Simulation summary

1. Li3Cl2I [I4/mmm], (110) slab, 13.7 Å film: PBEsol nearest-neighbor distance averaged over all atoms 2.522 angstrom, distance between the top and bottom atomic planes of the slab 11.87 angstrom, smallest interatomic separation 2.392 angstrom